Task: estimate the HSE06 hybrid DFT result for NbZn<sub>2</sub>Ga (P4/mmm).
Answer: compression modulus 134 GPa